ωB97X-D3(BJ) run on gaseous NI2⁻, triplet, in loosely held pieces, anion of: nitrogen diiodide finished: closest N-I distance = 1.979 Å, bond angle ∠(I–N–I) = 0 degrees